DFT (r2SCAN) predicts that Zn2Ni6N (space group P4/mmm, tetragonal) has a magnetic polarization J of 0.16 T and a spin polarisation P(E_F) of 6 %.

DFT (r2SCAN) gives Bi4Pd4Zr3 (space group Pm, monoclinic) an electronic density of states at the Fermi level N(E_F) of 0.30 per eV per atom.